Computed values

crystal	space group	case	theory	remark	result
calcium metagermanate	C2/c	neutral Ca monovacancy (site 2 of 2), 40 atoms per supercell	DFT-HSE06	-	average outward displacement of the defect's nearest neighbors 0.215 angstrom; maximum host-atom displacement 0.369 angstrom
CaPd2GaGe	P4/nmm	neutral Ge-on-Pd antisite (4-fold site), 30-atom cell, from the pure elements	DFT-HSE06	doubtful: it includes the strain energy of another functional's geometry	formation enthalpy 1.1 eV
Au2ScMg	P6_3/mmc	neutral Mg monovacancy, 32 atoms per supercell	v2-sregTM	-	near-Fermi-level density of states (DOS, window half-width ≈ 0.4 eV) 0.586 states/eV per atom
Hf2Pt2AlSb	I-42d	-	N12	-	harmonic average of the effective mass of holes over crystal directions 0.782 mₑ